Computed values

r2SCAN+SOC run on VAu(010) (space group P2₁/m), 6.9 Å slab finished: surface energy γ = 1.56 J/m^2
SOGGA run on Zr₄AlC₂Sb(112̄0) (space group P6̄m2), 5.0 Å slab (remark: doubtful: it includes the strain energy of another functional's geometry) finished: surface energy γ = 2.16 J/m^2
hybrid DFT (HSE06) run on NiAs-type CoS(101̄0) (space group P6₃/mmc), 14.3 Å slab (remark: doubtful: it includes the strain energy of another functional's geometry) finished: surface energy γ = 0.61 J/m^2
DFT (r2SCAN) run on Mg₃Y₄Ru₂(110) (space group P2/m), 13.6 Å slab finished: surface energy γ = 1.24 J/m^2